Q: What does r²SCAN give for monoclinic Al3Mg9La (C2/m)?
A: The elastic tensor component C46 is -0.6 GPa.